Calculated properties

Within PBEsol, CaH<sub>12</sub>O<sub>6</sub>Br<sub>2</sub> (P321, No. 150) (under uniaxial strain of +1% in the [0001] direction) is found to have an average electron effective mass of 0.40 m₀. Within optB88-vdW, LuYAl2O6 (P4/mmm) (on the lattice of LaYAl2O6) is found to have an average electron effective mass of 0.48 m₀.